Simulation summary

## N overlayer of adatoms on Si-terminated NiSi₂(111), 1.15 nm² cell
r2SCAN+rVV10//rev-vdW-DF2 results
remark: not checked against measurements; the surface itself rearranges; at best metastable in rev-vdW-DF2; lies above a mixture of thinner and denser layers in rev-vdW-DF2; may be far too high, as forms that rebuild the surface were set aside
adlayer formation energy per adsorbate at 5.2/nm², with gas-phase N₂ as the reference state: 0.26 eV

## elementary step CH₂NCCH* + * → CHCNCH* + H* on Ru(101̄1)
harmonic transition-state theory on rev-vdW-DF2 results
remark: this method missed its lab check on barriers
log₁₀ of the forward rate constant k_f (s⁻¹) at 200 °C: 7.0
log₁₀ of the forward rate constant k_f (s⁻¹) at 300 °C: 8.1
log₁₀ of the forward rate constant k_f (s⁻¹) at 400 °C: 8.9
lg(k_rev/s⁻¹) at 300 °C, site-normalised, unit coverages: 7.5
log10 of the reactive sticking coefficient at 300 °C: 0.0